DFT results

Calculations on BiAlSe2 (space group C2/c) with r2SCAN meta-GGA yield a V/N of 25.2 Å³/atom.
Calculations on IrTi5 (space group Cmmm) with HSE06 hybrid DFT yield a V/N of 16.1 Å³/atom.